First-principles data

| compound | space group | system | theory | remark | result |
|---|---|---|---|---|---|
| Si5C | Imm2 | (100) surface, 5.3 Å thick layer | PBE | - | average DOS within approximately ±0.2 eV of the Fermi level 0.550 states/eV per atom |
| strontium disilicide | P-3m1 | (11-20) surface, 7.9 Å thick layer | PBE | doubtful | average DOS within approximately ±0.2 eV of the Fermi level 0.335 states/eV per atom |
| PtHfS2Te2 | Pm | two-dimensional crystal, 1L | rev-vdW-DF2 | - | average DOS within approximately ±0.2 eV of the Fermi level 0.170 states/eV per atom |
| ferrite (elemental iron) | - | (110) surface, 10.0 Å thick layer | PBE | - | average DOS within approximately ±0.2 eV of the Fermi level 1.189 states/eV per atom; spin polarization ratio near the Fermi energy 12.27 %; maximum local spin moment 2.549 Bohr magnetons |
| CrMo2 | I4/mmm | (110) surface, 10.9 Å thick layer | r²SCAN | doubtful | average DOS within approximately ±0.2 eV of the Fermi level 0.778 states/eV per atom |
| WTiAsP | Imm2 | - | PBEsol | - | average DOS within approximately ±0.2 eV of the Fermi level 0.256 states/eV per atom; average v_F 2.936 10⁵ m/s |
| MoSi2-type CuHf2 | - | (001) surface, 11.0 Å thick layer | r²SCAN | - | average DOS within approximately ±0.2 eV of the Fermi level 1.646 states/eV per atom |
| IrPtGeSi | P21/m | (010) surface, 3.6 Å film | PBEsol | - | average DOS within approximately ±0.2 eV of the Fermi level 0.446 states/eV per atom |
| MoSiC2 | P63mc | (11-20) surface, 4.7 Å thick layer | PBE | - | average DOS within approximately ±0.2 eV of the Fermi level 0.329 states/eV per atom |
| ordered Ta0.5Nb0.5N | P-6m2 | (11-20) surface, 4.5 Å thick layer | PBEsol | - | average DOS within approximately ±0.2 eV of the Fermi level 0.727 states/eV per atom |
| CoPdO2 delafossite | - | (11-20) surface, 5.7 Å thick layer | LDA | - | average DOS within approximately ±0.2 eV of the Fermi level 0.769 states/eV per atom |
| W2VSi6 | C2/m | - | PBEsol | - | average DOS within approximately ±0.2 eV of the Fermi level 0.317 states/eV per atom; G_H 173.5 GPa; E_VRH 411.0 GPa; Poisson's ratio ν_H in the Hill approximation 0.184; speed of sound (longitudinal, polycrystalline) 7.360 km s⁻¹; speed of sound (shear waves, polycrystal) 4.580 km s⁻¹ |